## MoCl$_5$ adsorbed on Mo(110) already carrying 7.1 CH$_3$ adsorbates per square nanometre, 1.12 nm² cell
r²SCAN+rVV10//rev-vdW-DF2 results
remark: the same calculation in rev-vdW-DF2 missed its lab check on clean surfaces; the layer rearranges into a higher form than its reference, and a lower one may exist; an adsorbed state may be short-lived; it may split as it lands
change in adsorption energy from the clean surface (positive if weaker): 4.51 eV

## Ru(EtCp)(dmpd) adsorbed on Ru(0001) precovered with 1.3 dmpd per nm², 1.59 nm² cell, dmpd: 2,4-dimethylpentadienyl
r²SCAN+rVV10//rev-vdW-DF2 results
remark: the same calculation in rev-vdW-DF2 missed its lab check on clean surfaces; it binds differently on the clean surface
change in adsorption energy from the clean surface (positive if weaker): 0.45 eV